{"formula": "F5 Hg3 O1 Ta1", "sg": "P1", "xc": "HSE06", "calculated minimum direct energy gap [eV]": 3.09}
{"formula": "Cs4 Cu2 Pd1 S6", "sg": "C2/m", "xc": "r²SCANh", "calculated minimum direct energy gap [eV]": 1.50, "mass per unit volume [g/cc]": 3.81}